First-principles data

Within HSE06, FeIr2Rh (I-4m2, #119) is found to have a bulk modulus of 295 GPa.
Within HSE12s, Y2PdRh (P4/mmm, #123) is found to have a calculated bandgap energy of 0.0 eV.
Within r2SCAN, CaMgAg2 (C2/m, #12) is found to have a volume per atom of 23 Å3/atom.
Within HSE06, LaYMo2N6 (Amm2, #38) ((010) plane strained biaxially by -2.25%, remaining dimensions unchanged) is found to have a calculated bandgap energy of 1.5 eV.